First-principles data

Y10PN (P2/m), +2% biaxial strain in the (001) plane by HISS => computed band gap 0.0 eV
cubic BaCaAuAs (F-43m) by r²SCAN => computed band gap 0.7 eV
monoclinic IrIn2 (C2/m), (001)-plane biaxial strain: +4.5%, cell clamped out of plane by r²SCAN => computed band gap 0.0 eV
monoclinic ordered AcLuTe2.5S0.5 (Cm), (010)-plane biaxial strain: -2.4%, cell clamped out of plane by HSE06 => computed band gap 0.5 eV